DFT results

Formula	Symmetry	Case	Method	Remark	Result
HfPt₂Sc₂	P-3m1	-	PET-MAD-S 1.6 (machine-learned potential)	-	elastic constant C44 58.20 GPa; Poisson's ratio (Hill average) 0.327; longitudinal speed of sound in a polycrystal 4.223 km/s; transverse speed of sound in a polycrystal 2.142 km/s; elastic Debye temperature 261.7 K
tellurium(IV) oxide	C2	pressure: 1.5 GPa	DFT-r2SCAN	doubtful: it relaxed to a cell whose proportions differ from the given one's by over 8%	lowest optical phonon at the zone centre (negative if imaginary) 113.2 cm⁻¹
AsI₆Li₂Tl	R-3	uniaxial strain ε = -1% along [0001]	DFT-r2SCAN	without LO-TO splitting	highest zone-center phonon 235 cm⁻¹
MgCu2GeTe4	I-42m	+4.5% biaxial strain in the (001) plane, other dimensions held	DFT-r2SCAN	without LO-TO splitting	highest zone-center phonon 225 cm⁻¹
CdLa₂O₆V	R-3	same cell size and shape as MgLa₂VO₆	MS-PBEl	-	calculated band gap 0.73 eV
Ga₃PtSc₂	P3m1	-	DFT-r2SCAN	-	formation energy -0.89 eV per atom
HfI₆V	P-31m	-	DFT (LDA)	not the ground state	largest spin moment on one atom 2.274 μB
Ag₂SrTe₂	P-3m1	-	WC	-	calculated band gap 0.92 eV
GeNb₃Ta₂	R-3m	-	DFT-PBEsol	-	formation energy -0.04 eV per atom
BF₅Na₂	I4₁/amd	-	DFT-PBEsol	-	formation energy -2.88 eV per atom
CrH₆Na₃	R-3	-	B3PW91	-	largest spin moment on one atom 2.961 μB
CsClF2	C2/m	-	DFT-r2SCAN	without LO-TO splitting	highest zone-center phonon 453 cm⁻¹
MoRu₂Ti₃	Cmmm	-	r2SCAN+SOC	-	volume 14.8 Å³ per atom
RbAsF4	C2	-	DFT (LDA)	-	volume 16.8 Å³ per atom
NiO₆SrTe	P312	(0001) in-plane biaxial strain of +2.4%	MGGAC	-	calculated band gap 1.84 eV
Ga₂InNSb₂	Imm2	-	DFT-HSE06	-	formation energy -0.07 eV per atom
AlBInP₃	Cm	-	WC	-	electron effective mass 0.34 electron masses
AsBa₂O₆Ta	Fm-3m	-	HSE06+BSE	-	refractive index at 589 nm with excitons 2.595
AgO₄PSr	Cmcm	-	MACE-MPA-0 (machine-learned potential)	-	highest zone-centre vibration of the computed cell 996.4 cm⁻¹
Mo₄TaTi	Cmmm	-	DFT-PBEsol	without LO-TO splitting	highest zone-center phonon 266 cm⁻¹
CGe₉	R3m	uniaxial strain ε = -0.8% along [0001]	DFT-r2SCAN	-	density of states within about 0.2 eV of the Fermi level 0.064 states/eV per atom; energy relative to the unstrained cell 0.744 meV/atom; uniaxial stress, positive in tension -1.433 GPa
RbBaHgAs	F-43m	-	PET-OMAD-S (machine-learned potential)	without LO-TO splitting	highest zone-center phonon 104 cm⁻¹
Si4C3Ge	I-42m	-0.5% uniaxial strain along [110]	DFT-r2SCAN	without LO-TO splitting	highest zone-center phonon 735 cm⁻¹
KLiO	F-43m	same cell size and shape as LiAgO	DFT-r2SCAN	-	mean distance to the nearest neighbour 2.314 Å; mean distance from the K site to its 4 nearest neighbours 2.314 Å
CoNb₂Ta₂	I4/mmm	-	r2SCAN+rVV10	-	density of states within about 0.4 eV of the Fermi level 0.843 states/eV per atom
AlN₂Sc	C2/m	(100) in-plane biaxial strain of -1.5%	DFT-r2SCAN	-	longest distance from Al to its first shell of neighbours 2.158 Å; strain normal to the (100) plane 0.509 %
BiLiSr	P4/nmm	-	DFT-r2SCAN	-	density 5.725 g/cm³; mean distance to the nearest neighbour 3.101 Å; lattice constant a 4.834 Å; lattice constant c 7.536 Å; mean distance from the Bi site to its 4 nearest neighbours 2.945 Å
Cs3Rb3Au4I2	C2/m	-	rev-vdW-DF2	doubtful	hole mass (harmonic mean over directions) 1.694 m_e
CaScCuTe3	P21/m	-	r2SCAN+rVV10	-	volume 26.9 Å³ per atom
BrCl₃S₂Sr₄	Cm	-	DD-r2SCANH	-	calculated band gap 6.27 eV
F₆He₂MgTi	Fm-3m	-	DFT-HSE06	-	calculated smallest direct gap 6.912 eV
CuAgZnSiSTe3	P1	-1.6% biaxial strain in the (001) plane	DFT-PBEsol	-	energy relative to the unstrained cell 2.495 meV/atom; mean in-plane stress, positive in tension -1.009 GPa